monoclinic Rb2PbSi2O7 [C2/c]
functional: r2SCAN
electron DOS effective mass: 0.77 m_e
conduction band effective density of states N_c at 300 K: 1.7e+19 cm⁻³
energy separation to the next conduction band: 0.20 eV
m_h*: 2.5 m_e
density-of-states mass m_d* for holes: 3.3 m_e
valence band effective density of states N_v at 300 K: 1.5e+20 cm⁻³

K2SrPuF8 [I-4m2]
functional: r2SCAN
magnetic moment per atom: 0.33 μ_B/atom

triclinic Pt2Cu3Zn6 [P1]
functional: r2SCAN
mean Bader basin volume V_Bader of Pt: 19.1 Å3
mean Bader basin volume V_Bader of Cu: 12.3 Å3
mean Bader basin volume V_Bader of Zn: 11.9 Å3

rhombohedral CaPdAu2 [R-3m]
functional: r2SCAN
calculated E_g (with SOC): 0.00 eV

KCrSn2Cl8 [P-1]
functional: HSE06
calculated energy band gap: 2.97 eV

tetragonal ScRh2Sb [I4/mmm]
functional: r2SCAN
formation energy: -0.86 eV atom⁻¹

LiNbWO6 [P-421m]
functional: r2SCAN
∂E_g/∂p: 16.4 meV/GPa
calculated band-gap deformation potential dE_g/d ln V: -1.86 eV
calculated dE_g^dir/d ln V: -2.42 eV
inverse volume compressibility: 113 GPa

MgZr5Ru6 [Immm]
functional: r2SCAN
calculated energy band gap: 0.00 eV